Calculated properties

RbCuUS$_4$ (#2) by HSE06 => theoretical minimum direct band gap 1.50 eV
C$_{18}$H$_{12}$B$_2$O$_4$ (#18) by r2SCAN+rVV10 => mean atoms-in-molecules (AIM) charge on C 0.01 e, mean atoms-in-molecules (AIM) charge on H 0.06 e, mean atoms-in-molecules (AIM) charge on B 2.25 e, mean atoms-in-molecules (AIM) charge on O -1.37 e
Y$_2$Ru$_2$CP$_2$ (#12) by r2SCAN => single-crystal elastic constant C11 246 GPa, single-crystal elastic constant C12 87.4 GPa, single-crystal elastic constant C13 68.0 GPa, single-crystal elastic constant C22 270 GPa, single-crystal elastic constant C23 113 GPa, single-crystal elastic constant C33 216 GPa
BiAuCl$_6$ (#2) by r2SCAN+rVV10 => K$_0$ 19 GPa
PbZnIn2Br6 (R-3) by r2SCAN+rVV10 => mean atoms-in-molecules (AIM) charge on Pb 1.21 e, mean atoms-in-molecules (AIM) charge on Zn 1.10 e, mean atoms-in-molecules (AIM) charge on In 0.75 e, mean atoms-in-molecules (AIM) charge on Br -0.64 e
Rb2PuSe3 (C2/m) by r2SCAN+rVV10 => mean atoms-in-molecules (AIM) charge on Rb 0.79 e, mean atoms-in-molecules (AIM) charge on Pu 1.85 e, mean atoms-in-molecules (AIM) charge on Se -1.14 e
SrCa3Ge2 (Pmc21) by r2SCAN => G-modulus 23.5 GPa, elastic modulus 58.2 GPa, transverse contraction ratio 0.24, mass per unit volume 3.35 g cm⁻³, bulk modulus −V(∂P/∂V) 37.0 GPa, universal anisotropy factor A$_U$ 0.16
NiRhPtSn (#216) by r2SCAN => σ$_{abs}$/V for a small spherical nanoparticle in water at λ = 400–700 nm 16 μm²/μm³, σ$_{abs}$/V for a small spherical nanoparticle in water at λ = 700–1350 nm 7.3 μm²/μm³
La$_3$Au$_8$In$_3$ (#71) by r2SCAN => unscreened Drude ħω_p 3.49 eV, lowest principal unscreened plasma frequency 3.13 eV, lowest plasmon excitation energy 11.07 eV, localized surface plasmon resonance quality factor −ε$_1$/ε$_2$ at 633 nm 0.70, absorptance averaged over the solar spectrum in the opaque limit 34 %, visible light transmittance of a 10 nm film 32 %
TiCr$_3$Ge$_2$C$_2$ (#156) by r2SCAN => minimum chromium–carbon bond distance d$_{min}$ 2.01 angstrom, minimum titanium–carbon bond distance d$_{min}$ 2.13 angstrom, minimum chromium–germanium bond distance d$_{min}$ 2.65 angstrom
KNa7Pb2O7 (P21/c) by r2SCAN => minimum lead–oxygen bond distance d$_{min}$ 2.08 angstrom, minimum sodium–oxygen bond distance d$_{min}$ 2.26 angstrom, minimum potassium–oxygen bond distance d$_{min}$ 2.67 angstrom
K2PaNbO6 (P4mm) by r2SCAN => mean Bader basin volume V$_{Bader}$ of K 17.5 Å3, mean Bader basin volume V$_{Bader}$ of Pa 15.5 Å3, mean Bader basin volume V$_{Bader}$ of Nb 9.5 Å3, mean Bader basin volume V$_{Bader}$ of O 14.8 Å3